Simulation summary

Within LDA, wurtzite BeTe (uniaxial [11-20] strain of +0.75%) is found to have a strain energy of 0.340 meV per atom and an applied uniaxial stress (σ > 0 for tension) of 0.840 GPa.
rhombohedral ordered In0.5Ga0.5P0.5Sb0.5 (space group R3m) (biaxial ε∥ = -0.75%, (0001) plane) was studied in MACE-MPA-0 (machine-learned potential), where its strain energy equals 1.160 meV per atom and its average in-plane stress (σxx + σyy)/2 (tensile > 0) equals -0.894 GPa.
Within MACE-MPA-0 (machine-learned potential), monoclinic ordered Mg0.375Zn0.625S0.5Se0.5 (space group Pm) (uniaxial [010] strain of -1.5%) is found to have a strain energy of 1.095 meV per atom and an applied uniaxial stress (σ > 0 for tension) of -1.018 GPa.
rhombohedral AlBNAs (space group R3m) (biaxial ε∥ = -0.75%, (10-10) plane) was studied in PET-OMat-S (machine-learned potential), where its strain energy equals 1.388 meV per atom and its average in-plane stress (σxx + σyy)/2 (tensile > 0) equals -2.491 GPa.
A sheet of GaS (+6% uniaxial strain in its plane, at right angles to a shortest lattice vector) was studied in GGA-PBEsol, where its strain energy equals 23.75 meV per atom and its uniaxial stress (tension positive) equals 4.490 N/m.
Within PET-OMat-S (machine-learned potential), cubic MnAu (space group Pm-3m) (uniaxial [001] strain of -0.5%) is found to have a strain energy of 0.009 meV per atom and an applied uniaxial stress (σ > 0 for tension) of -0.057 GPa.
trigonal Ge2SbAsTe5 (space group P3m1) (biaxial ε∥ = +0.75%, (0001) plane) was studied in rev-vdW-DF2, where its strain energy equals 0.814 meV per atom and its average in-plane stress (σxx + σyy)/2 (tensile > 0) equals 0.607 GPa.
tetragonal Fe13Co3 (space group P4/mmm) (+3% biaxial (001) strain at constant perpendicular cell length) was studied in SevenNet-0 (machine-learned potential), where its strain energy equals 31.83 meV per atom and its average in-plane stress (σxx + σyy)/2 (tensile > 0) equals 13.93 GPa.
baddeleyite-type NbNO (+3% biaxial (001) strain at constant perpendicular cell length) was studied in MACE-MPA-0 (machine-learned potential), where its strain energy equals 29.27 meV per atom and its average in-plane stress (σxx + σyy)/2 (tensile > 0) equals 12.63 GPa.
Within CHGNet 0.3.0 (machine-learned potential), CdZnO2 (space group P-4m2) (+1.5% uniaxial strain along [100]) is found to have a strain energy of 0.809 meV per atom and an applied uniaxial stress (σ > 0 for tension) of 1.232 GPa.
Within EAM (force field), trigonal FeCoPd (space group P3m1) (uniaxial [0001] strain of -2%) is found to have a strain energy of 3.509 meV per atom and an applied uniaxial stress (σ > 0 for tension) of -4.410 GPa.
monoclinic AgO (space group P2_1/c) (+1.6% biaxial (001) strain at constant perpendicular cell length) was studied in WC (remark: doubtful), where its strain energy equals 4.932 meV per atom and its average in-plane stress (σxx + σyy)/2 (tensile > 0) equals 3.657 GPa.
Within CHGNet 0.3.0 (machine-learned potential), β-Si3N4 (uniaxial [1-100] strain of +2.4%) is found to have a strain energy of 4.645 meV per atom and an applied uniaxial stress (σ > 0 for tension) of 5.912 GPa.
Within PET-OMat-S (machine-learned potential), monoclinic Sr2InSbN4 (space group C2/m) (biaxial ε∥ = +0.75%, (001) plane) is found to have a strain energy of 1.098 meV per atom and an average in-plane stress (σxx + σyy)/2 (tensile > 0) of 1.539 GPa.
Within SevenNet-0 (machine-learned potential), BaTi2O5 (space group C2/m) (+1.5% biaxial strain in the (001) plane) is found to have a strain energy of 3.857 meV per atom and an average in-plane stress (σxx + σyy)/2 (tensile > 0) of 3.113 GPa.
rocksalt AgCl (space group Fm-3m) (+2% biaxial (001) strain at constant perpendicular cell length) was studied in PET-OMat-S (machine-learned potential), where its strain energy equals 4.411 meV per atom and its average in-plane stress (σxx + σyy)/2 (tensile > 0) equals 1.519 GPa.
Within CHGNet 0.3.0 (machine-learned potential), orthorhombic NiVAs2 (space group Pmn2_1) (uniaxial [100] strain of -1.6%) is found to have a strain energy of 0.359 meV per atom and an applied uniaxial stress (σ > 0 for tension) of -0.525 GPa.
Within PET-OMat-S (machine-learned potential), an isolated sheet of CrOCl (both in-plane lattice constants changed by +0.8%) is found to have a strain energy of 1.406 meV per atom and an average in-plane stress (tensile positive) of 1.296 N/m.
Within GGA-PBE, rhombohedral ordered Ga0.5Al0.5As0.5Sb0.5 (space group R3m) (biaxial ε∥ = +0.8%, (0001) plane) is found to have a strain energy of 1.323 meV per atom and an average in-plane stress (σxx + σyy)/2 (tensile > 0) of 0.979 GPa.
Within GGA-PBEsol, bixbyite In2O3 (space group Ia-3) (-3% biaxial strain in the (001) plane) (remark: doubtful: two programs disagree under PBEsol) is found to have a strain energy of 19.09 meV per atom.
hexagonal SiO2 (space group P6_222) (biaxial ε∥ = +1.5%, (11-20) plane) was studied in GGA-PBEsol, where its strain energy equals 3.587 meV per atom and its average in-plane stress (σxx + σyy)/2 (tensile > 0) equals 3.113 GPa.
Pb4SnS3Se2 (space group I4mm) (+1% uniaxial strain along [100], other dimensions held) was studied in GGA-PBEsol, where its strain energy equals 0.726 meV per atom and its applied uniaxial stress (σ > 0 for tension) equals 0.936 GPa.
Within PET-OMat-S (machine-learned potential), monoclinic CoNi3Ge2Si2 (space group Pm) (biaxial ε∥ = +2.25%, (001) plane) is found to have a strain energy of 8.683 meV per atom and an average in-plane stress (σxx + σyy)/2 (tensile > 0) of 4.579 GPa.
monoclinic Ga4Al2P3As3 (space group Cm) (uniaxial [010] strain of +3%) was studied in PET-OMat-S (machine-learned potential), where its strain energy equals 6.519 meV per atom and its applied uniaxial stress (σ > 0 for tension) equals 3.102 GPa.
trigonal Mg2SiO4 (space group P-3m1) (+2% strain along the [0001] axis, no transverse cell relaxation) was studied in MACE-MPA-0 (machine-learned potential), where its strain energy equals 4.273 meV per atom and its applied uniaxial stress (σ > 0 for tension) equals 6.260 GPa.
monoclinic ordered W0.375Mo0.625 (space group C2) (biaxial ε∥ = -1.2%, (001) plane) was studied in r²SCAN (remark: doubtful), where its strain energy equals 7.390 meV per atom.
Ni4ZnO5 (space group Immm) (+1% biaxial strain in the (001) plane) was studied in rigid-ion Morse (force field), where its strain energy equals 2.168 meV per atom and its average in-plane stress (σxx + σyy)/2 (tensile > 0) equals 3.733 GPa.
rhombohedral Hf5Al2C3 (space group R-3m) (uniaxial [11-20] strain of -3.6%) was studied in PET-OMAD-S (machine-learned potential), where its strain energy equals 16.37 meV per atom and its applied uniaxial stress (σ > 0 for tension) equals -9.505 GPa.
tetragonal Ba2S3 (space group I4_1md) (uniaxial [001] strain of +4.5%) was studied in SevenNet-0+D3(BJ) (machine-learned potential), where its strain energy equals 8.003 meV per atom and its applied uniaxial stress (σ > 0 for tension) equals 1.867 GPa.
Within GGA-PBE, orthorhombic GeSi2O6 (space group C222) (biaxial ε∥ = +0.5%, (001) plane) is found to have a strain energy of 0.246 meV per atom and an average in-plane stress (σxx + σyy)/2 (tensile > 0) of 0.534 GPa.
tetragonal ordered In0.5Ga0.5P0.5As0.5 (space group P-4m2) (-3.6% biaxial (110) strain at constant perpendicular cell length) was studied in PET-OMat-S (machine-learned potential), where its strain energy equals 29.55 meV per atom and its average in-plane stress (σxx + σyy)/2 (tensile > 0) equals -5.661 GPa.
tetragonal Cs2LaTa2O8 (space group P4/mmm) (uniaxial [100] strain of -1.6%) was studied in GGA-PBE, where its strain energy equals 2.643 meV per atom and its applied uniaxial stress (σ > 0 for tension) equals -2.797 GPa.